First-principles data

FeIr5 (space group Cmmm, orthorhombic) / DFT-HSE06 / E_form -0.1 eV per atom
nickel trialuminide (space group C2/m, monoclinic), +1% axial strain in the [100] direction / DFT-PBEsol (remark: without LO-TO splitting) / ω_max(Γ) 396 cm⁻¹
In5GaP5As (space group P3m1, trigonal), (11-20) in-plane biaxial strain of +2%, no out-of-plane cell relaxation / DFT-PBEsol / strain energy 9.172 meV/atom / direction-averaged in-plane stress σ_ip (positive for tension) 2.783 GPa
Sr4Sb2O (space group I4mm), +2% uniaxial strain along [001], other dimensions held / DFT-PBEsol (remark: doubtful) / static k value 21
HfO2 (space group Pbcn) / DFT-PBEsol (remark: doubtful: two programs disagree under PBEsol) / maximum zone-centre phonon frequency ω_max of the modelled cell 773.1 cm⁻¹
Ba3Al3Ge2SbO14 (space group P321, trigonal) / DFT-PBEsol / static k value 10
AgCuAl2Te4 (space group I-4), +1% biaxial strain in the (100) plane / DFT-PBEsol (remark: without LO-TO splitting) / ω_max(Γ) 314 cm⁻¹
KLiS (space group P-6m2, hexagonal) / SevenNet-0 (machine-learned potential) / E_form -1.2 eV per atom